Computed values

neutral N atom interacting with a neutral Zn atom in vacuum, lowest electronic state found, head-on collision, by centre-of-mass energy by scalar-relativistic PBE0 (remark: not checked against measurements) => distance of closest approach (at 1 eV) 1.586 Å, distance of closest approach (at 3 eV) 1.418 Å, distance of closest approach (at 10 eV) 1.213 Å, distance of closest approach (at 30 eV) 0.998 Å, distance of closest approach (at 100 eV) 0.749 Å, distance of closest approach (at 300 eV) 0.551 Å
t-phase (P42/nmc) HfO₂ with La and Sc dopants on 6.25% and 6.25% of the cation sites and compensating vacancies on 3.12% of the O sublattice, stress-free, one quasi-random Hf28La2Sc2O62 cell by r2SCAN+rVV10 (remark: not checked against measurements; the tetragonal cell is distorted, and is tetragonal only on average) => shortest edge of the pseudocubic cell 5.084 Å, middle edge of the pseudocubic cell 5.090 Å, longest edge of the pseudocubic cell 5.162 Å
the reaction MoCl* → Mo* + Cl* on Si-terminated tetragonal MoSi2(112) precovered with 7.3 Si per nm², 1.24 nm² cell by r2SCAN+rVV10//rev-vdW-DF2 (remark: the same calculation in rev-vdW-DF2 missed its lab check on clean surfaces' barriers; the saddle has no imaginary mode on a rigid slab; the surface itself rearranges; the layer rearranges into a higher form than its reference, and a lower one may exist; the search may have missed a lower arrangement of the layer) => energy of the transition state less that on the clean surface, both relative to the gas -1.04 eV
aqueous cleavage of the Si-O bond of Si(OSiH3)F2-OSiH3 (a cluster model of SiO2) by water (helped by NH4⁺), 3 further explicit waters, etchant at 1 mol/L, associative path by ωB97M-V/SMD//B3LYP-D4 (remark: this method missed its lab check) => Gibbs energy of the reactant complex relative to the separated reactants (25 °C) 35.4 kJ/mol, Gibbs energy of the first transition state relative to the separated reactants (Si-O forms, 25 °C) 45.4 kJ/mol, Gibbs energy of the first intermediate relative to the separated reactants (adduct, 25 °C) 41.5 kJ/mol, Gibbs energy of the second transition state relative to the separated reactants (H transfer, 25 °C) 45.1 kJ/mol, Gibbs energy of the second intermediate relative to the separated reactants (adduct, 25 °C) 39.9 kJ/mol, Gibbs energy of the third intermediate relative to the separated reactants (adduct, 25 °C) 50.4 kJ/mol
pristine W(110), reaction Mo(cht)(CO)3 → C10H7MoO3* + H* (by C-H scission; Mo(cht)(CO)3 = tricarbonyl(cycloheptatriene)molybdenum) at a full inhibitor layer of acetylacetone (enol) (bound by Hacac → C5H7O2* + ½ H2; 2.7 per nm²), less one molecule per cell,, 1.48 nm² cell, gas at 10 Pa by transition-state theory on optB88-vdW//r2SCAN+rVV10 (remark: not checked against measurements; with estimated vibrations) => Arrhenius activation energy of the reaction from the adsorbed state (250 °C) 0.54 eV, log10 of the rate constant of the reaction from the adsorbed state in s⁻¹ (250 °C) 7.9, log10 of the reverse rate constant in s⁻¹ (250 °C) 8.5, log10 of the reaction probability per collision (250 °C) 0.0
Ag at the Σ5 (310)[001] symmetric tilt grain boundary in fcc Rh, 1.09 solute atoms per nm² by RPBE (remark: the same calculation in r2SCAN missed its lab check) => segregation energy from its most stable site in bulk Rh (negative if bound) (most stable site) -0.71 eV
Hg3 Tl1 (space group Pm-3m, cubic), r2SCAN structure by r2SCAN with spin–orbit coupling + Boltzmann transport with a constant mean free path (remark: the same calculation in r2SCAN missed its lab check) => apparent carrier density from the size of the mean Hall coefficient at 295 K 1.02 ×10²² cm⁻³, Hall mobility at 295 K per nm of mean free path 4.30 cm²/(V s)
L12 LuPt₃ (space group Pm-3m, cubic), r2SCAN structure by LAK => ballistic conductance per area (across the (001) plane) 0.701 ×10¹⁵ S/m², ballistic conductance per area (across the (110) plane) 0.717 ×10¹⁵ S/m², ballistic conductance per area (across the (111) plane) 0.748 ×10¹⁵ S/m²
reaction (Cp)* → CHCHCHCHCH* on Si-terminated TaSi2(10-12) by RPBE//rev-vdW-DF2 (remark: not checked against measurements) => reaction energy (each species adsorbed separately) 0.13 eV
Td-NbIrTe₄ (space group Pmn2₁, orthorhombic), r2SCAN structure, axes a < b < c by r2SCAN + Boltzmann transport with a constant mean free path (remark: this method missed its lab check; without dispersion, so weakly bound layers or chains may lie too far apart; its Fermi surface is small, so slight doping could change this greatly; the bands' parts of the mean Hall coefficient nearly cancel, so unequal scattering could change even its sign; so anisotropic that a polycrystal's value can lie far from the mean) => ordinary weak-field Hall coefficient at 295 K (negative if electron-like) (field along a) 223 ×10⁻¹⁰ m³/C, ordinary weak-field Hall coefficient at 295 K (negative if electron-like) (field along b) 107 ×10⁻¹⁰ m³/C, ordinary weak-field Hall coefficient at 295 K (negative if electron-like) (field along c) -246 ×10⁻¹⁰ m³/C, ordinary weak-field Hall coefficient at 295 K (negative if electron-like) (averaged over directions) 28.1 ×10⁻¹⁰ m³/C
monoclinic ZrO2 (space group P21/c), interstitial Ga, in the lowest form on its migration path by HSE06 (remark: a rival form or path lies close; not checked against measurements) => relaxation volume (charge +3, Fermi level at the valence band top) 9.7 Å³, relaxation volume (charge +3, Fermi level at the conduction band bottom) 8.0 Å³
Ga1 In1 O4 Zn1 (space group P2/m, monoclinic), chromium substitutional on gallium (Cr_Ga), with its cations ordered, in its lowest form at each charge by HSE06 (remark: the supercell may bias an open shell's anisotropy; not checked against measurements) => change in formation energy at a hydrostatic volume change of -1.5% (charge 0) 11 meV, change in formation energy at a hydrostatic volume change of +1.5% (charge 0) -12 meV, change in formation energy at -2% biaxial strain in the (001) plane (charge 0) 89 meV, change in formation energy at +2% biaxial strain in the (001) plane (charge 0) -68 meV, change in formation energy at -1% strain under uniaxial stress along [100] (charge 0) -19 meV, change in formation energy at +1% strain under uniaxial stress along [100] (charge 0) 18 meV
diamond cubic Si (space group Fd-3m, cubic), fluorine-gold pair (Fᵢ–Au_Si), charge -1, spin 1/2, about Cs symmetry, nucleus: Si with 4 Si at 2.34 to 2.37 Å, 5.93 Å from the atom with the most spin, mean of 2 alike by r2SCAN on HSE06 geometries (remark: sensitive to the k-mesh; the isotropic part lacks core polarization) => isotropic ²⁹Si hyperfine coupling a -28.7 MHz, axial ²⁹Si hyperfine coupling b (A∥ = a + 2b) -3.12 MHz
CaRhSn2 (space group Cmcm), r2SCAN structure, axes a < c < b by r2SCAN with spin–orbit coupling + Boltzmann transport with a constant mean free path (remark: not checked against measurements) => transverse orbital magnetoresistance Δρ/ρ (averaged over three axes, with field times mean free path at 100 T nm) 2.1 %, transverse orbital magnetoresistance Δρ/ρ (averaged over three axes, with field times mean free path at 1000 T nm) 43 %, longitudinal orbital magnetoresistance Δρ/ρ (averaged over three axes, with field times mean free path at 100 T nm) 0.55 %, longitudinal orbital magnetoresistance Δρ/ρ (averaged over three axes, with field times mean free path at 1000 T nm) 10 %
wurtzite GaN (space group P63mc), As on N's site next to F on N's site, charge +2 by r2SCAN => Bader charge of Ga (one atom 1.6 Å from the defect's centre) 1.38 e, Bader charge of Ga (one atom 2.4 Å from the defect's centre) 1.45 e, Bader charge of Ga (one atom 2.6 Å from the defect's centre) 1.62 e, Bader charge of Ga (one atom 2.7 Å from the defect's centre) 1.62 e, Bader charge of Ga (mean over 2 atoms 3.5 Å from the defect's centre) 1.43 e, Bader charge of N (mean over 2 atoms 3.5 Å from the defect's centre) -1.60 e
amorphous indium gallium zinc oxide with an atomic ratio of In:Ga:Zn = 1:4:1, O atom (bonded to 1 In and 2 Ga; 3.35 Å from the defect) at interstitial H (charge -1; as a hydroxyl; nearest metals Ga at 2.6 Å, In at 2.7 Å, In at 2.8 Å, In at 2.9 Å and Zn at 2.9 Å) by HSE06 on r2SCAN geometries (remark: such values missed their lab check; a learned potential made the glass; metals trap two of the electrons, and in HSE06 such forms are almost never as stable as charge +1; includes a lasting rearrangement of the glass) => quadrupole coupling C_Q of ¹⁷O 5.03 MHz
beta-Si₃N₄, phosphorus substitutional on silicon (P_Si), charge -1, Cs symmetry, atom: the defect's P, with 3 N as neighbours by r2SCAN (remark: further local modes may be missing) => on-site force constant (stiffest axis, with all other atoms held) 31.9 eV/Å², on-site force constant (middle axis, with all other atoms held) 22.3 eV/Å², on-site force constant (softest axis, with all other atoms held) 19.4 eV/Å²
Heusler ScPd₂Ga, r2SCAN structure by r2SCAN with spin–orbit coupling + Boltzmann transport with a constant relaxation time (remark: the same calculation in r2SCAN missed its lab check on Hall coefficients for a constant mean free path; the lattice has imaginary phonons at 295 K in one or more functionals) => ordinary weak-field Hall coefficient at 295 K (negative if electron-like) 0.393 ×10⁻¹⁰ m³/C
the gas-phase dissociative ionization e⁻ + PtI2 → PtI⁺ + I + 2 e⁻ by ωB97M-V//ωB97X-D3(BJ) (remark: not checked against measurements; unsure, as CCSD(T) disagrees; includes a large, rough spin-orbit shift) => thermochemical threshold energy at 0 K 10.95 eV
HfSiO4 (space group I41/amd), vacancy of Si, in its lowest form at each charge by r2SCAN (remark: a doubtful state; not checked against measurements) => transition level above valence band (-1/-4) 2.18 eV, pressure coefficient of the transition level's height above the valence band (-1/-4) 7 meV/GPa, pressure coefficient of the transition level's depth below the conduction band (-1/-4) 18 meV/GPa
dissociative electron capture by gaseous AlF₂(NH₂) to give AlF(NH₂)⁻ and atomic fluorine by CCSD(T)//ωB97X-D3(BJ) (remark: not checked against measurements) => thermochemical threshold energy at 0 K 5.34 eV
the reaction Co(cyclo[CCHCHCHCH])(Cp)* → Co(Cp)* + cyclo[CCHCHCHCH]* on Co/Si-terminated CoSi(100) by RPBE//rev-vdW-DF2 => activation barrier from the adsorbed reactant 0.45 eV
Si₃₂P₄O₇₄ model of phosphosilicate glass with one phosphorus atom per eight silicon atoms, one CO molecule, at one cell's lowest site, centred 3.19 Å from the nearest atom of the undisturbed glass, closest contact C to O 3.13 Å by rev-vdW-DF2 on r2SCAN+rVV10 geometries (remark: not checked against measurements; the glass is a bond-switching model) => solution energy (from the free gas, negative if bound) -0.31 eV
amorphous MoO₃ with an OH density of 4.1 nm⁻², as a model of native Mo oxide, reaction Ru(EtCp)2 → C14H17Ru* + H* (by C-H scission; Ru(EtCp)2 = bis(ethylcyclopentadienyl)ruthenium), 1.46 nm² cell, gas at 10 Pa by transition-state theory on optB88-vdW//r2SCAN+rVV10 (remark: r2SCAN+rVV10 missed its lab check on sticking probabilities; a lower path may exist; an electron probably moves on adsorption; its electronic state is in doubt; one patch of a glass that a learned potential made; the adsorbed molecule is an ion; with estimated vibrations) => log10 of the rate constant of the reaction from the adsorbed state in s⁻¹ (250 °C) -2.2
neutral S atom interacting with a neutral Lu atom in vacuum, lowest electronic state found, relative to the separate atoms by scalar-relativistic PBE0 (remark: not checked against measurements) => interaction energy (2 Å apart) -4.436 eV
w-Al₀.₆₇Sc₀.₃₃N:La with La at 8.33% of cation sites, (0001) film at 0% biaxial strain, one quasi-random Al28Sc16La4N48 cell, lowest unconstrained path found for polarization reversal in 48 formula units by LDA (remark: not checked against measurements) => switching barrier 61.0 meV per formula unit
substrate-free HfO₂ film 8 cation layers thick, cut parallel to the (110) plane of the monoclinic P21/c crystal, 1×2 cell, bare by one-shot HSE06 on r2SCAN+rVV10 orbitals and geometries (remark: not checked against measurements; the k-mesh can miss a band edge) => electron affinity (from the bulk band edge, mean of both faces) 1.17 eV
O vacancy near the amorphous SiO₂/amorphous InGaZnO₄ interface (model 2), 6.6 Å into the amorphous InGaZnO4 from interface 1, at a site bonded to 3 Ga + 1 In by r2SCAN (remark: one site in one model; one charge is only metastable; the glass itself may hold the carrier; a nearby site is lower; a lower state of another sort isn't counted; a lower structure may be missing; the same calculation in HSE06 missed its lab check) => transition level above valence band of amorphous InGaZnO4 (+2/+1) 1.67 eV
SiClI₃(ads) → SiClI₂(ads) + I(ads) on NiSi(111) with mixed Ni/Si termination by harmonic transition-state theory on r2SCAN+rVV10//rev-vdW-DF2 (remark: the same calculation in rev-vdW-DF2 missed its lab check on barriers; the saddle is mainly another motion than the bond's breaking) => log10 of the forward rate constant in s⁻¹ (200 °C) 11.2, log10 of the forward rate constant in s⁻¹ (300 °C) 11.6, log10 of the forward rate constant in s⁻¹ (400 °C) 11.8, log10 of the backward rate constant in s⁻¹ (300 °C, per site at unit coverages) -6.2, log10 of the reaction probability per collision from the gas (300 °C) -0.1
gaseous SbOCl3⁻, doublet, anion of: trichlorooxoantimony by ωB97X-D3(BJ) => lowest Hirshfeld spin population on one Cl atom 0.08, highest Hirshfeld spin population on one Cl atom 0.22
(01-12) face of α-AlF₃ after addition of one AlF₃ formula unit, reaction Al* + 3 F* + 2 CH3SH(g) → AlF(SCH3)2(g) + 2 HF(g) at the added Al atom (originally bonded to 5 F), 1.92 nm² cell by ωB97M-V//r2SCAN+rVV10 (remark: r2SCAN+rVV10 missed its lab check on which materials etch) => overall reaction energy per atom removed 4.83 eV
gas-phase ion-pair formation e⁻ + BiMe2 → BiMe⁺ + CH3⁻ + e⁻ by PBE0-D3(BJ)//ωB97X-D3(BJ) (remark: not checked against measurements) => thermochemical threshold energy at 0 K 9.34 eV